At the HSE06 level, a barium substitutional on cesium (Ba(Cs)) in tetragonal Cs2AgCuBr6 (I4/mmm) (25% Ba doping) (remark: doubtful) shows a computed width of the largest electronic gap close to E_F of 2.293 eV, a total spin moment m_s of the cell of 0.499 Bohr magnetons and a maximum local spin moment of 0.053 Bohr magnetons. At the PBEsol level, rhombohedral BaPbTa15O32 (R3) shows a DOS within ~0.4 eV of E_F of 0.186 states/eV per atom and a highest zone-center phonon frequency of the computed cell of 885.7 1/cm. At the rev-vdW-DF2 level, a neutral Al-on-Pt antisite (4-fold site) in La2Pt3Al4Sn (P-4m2) (30-atom cell, from the pure elements) (remark: doubtful: it includes the strain energy of another functional's geometry) shows a formation enthalpy of 1.1 eV. According to vdW-DF-cx, a neutral Ir-on-Ni antisite in Y2IrNi (P4/mmm) (32-atom cell) has a DOS within ~0.4 eV of E_F of 0.542 states/eV per atom. At the r2SCAN+rVV10 level, the (010) facet of orthorhombic BaMnF4 (barium manganese fluoride) (Cmc2_1) (d_slab = 7.5 Å) (remark: not the ground state) shows an E_vac − E_CBM of 1.7 eV. According to r2SCAN, orthorhombic HfVZrCrN4 (Pmm2) has a mean V–neighbor distance (6 nearest neighbors) of 2.190 angstrom. According to r2SCAN+rVV10, a two-dimensional crystal of rhombohedral SnS2 (tin disulfide) (R-3m) (N = 3 layers) has an ionization potential (IP) of 7.1 eV. Experimentally, SnS2 (P-3m1) has an ionisation energy of 6.44 eV (single crystal, 300 K, slight surface contamination, possible band bending, XPS). According to MACE-MPA-0 (machine-learned potential), monoclinic RbInBr2 (C2/c) (remark: doubtful: it relaxed to a cell whose proportions differ from the given one's by over 8%) has a mean atomic volume of 42 Å3/atom. According to optB88-vdW, tetragonal LaYGa2 (110) (P4/mmm) (d_slab = 20.5 Å) has a work function of 3.4 eV. At the r2SCAN+SOC level, a germanium substitutional on phosphorus (Ge(P)) in WZ indium phosphide (1/18 substitution) (remark: doubtful: it includes the strain energy of another functional's geometry) shows a ΔE_sub of 1.7 eV. At the WC level, a neutral vacancy on the fluorine sublattice (V(F)) (site 2 of 2) in tetragonal Rb2PdAgF6 (I4/mmm) (30 atoms per supercell) shows a DOS within ~0.4 eV of E_F of 0.240 states/eV per atom. According to r2SCAN, Hg substituting for In in YSc2InN4 (Imma) (1 in 4) has an a-axis length of 6.565 angstrom, a b-axis length of 6.610 angstrom, a c of 9.337 angstrom, a mean dopant–neighbour distance over the 6 closest atoms of 2.465 angstrom and a volumetric strain based on volume per atom of 0.688 %.